Task: estimate the MACE-MPA-0 (machine-learned potential) result for La2ScAlO6 in I4/m, tetragonal.
Answer: volume 12.2 Å³ per atom

Q: What does rev-vdW-DF2 give for MoSTe in R3m, rhombohedral?
A: The volume is 21.2 Å³ per atom.

Task: estimate the PET-OMat-S (machine-learned potential) result for LiCrNbO4 in P4322, tetragonal.
Answer: volume 12.0 Å³ per atom

Task: estimate the DFT (PBE) result for PbTiO2S in Pmm2, orthorhombic (remark: doubtful: it relaxed to a cell whose proportions differ from the given one's by over 8%).
Answer: volume 17.2 Å³ per atom

Task: estimate the DFT (PBEsol) result for Ba2FeNbO6 in P4/mmm, tetragonal (remark: not the ground state).
Answer: volume 13.2 Å³ per atom

Task: estimate the DFT (PBE) result for SrCo2As2 in I4/mmm, tetragonal.
Answer: volume 18.4 Å³ per atom

Q: What does DFT (r2SCAN) give for RuNi in R-3m, rhombohedral (+2% biaxial strain in the (0001) plane)?
A: The volume is 12.5 Å³ per atom.

Task: estimate the DFT (PBE) result for ordered CsAuI1.5Cl1.5 in Fmm2, orthorhombic (-2.4% uniaxial strain along [001]).
Answer: volume 39.4 Å³ per atom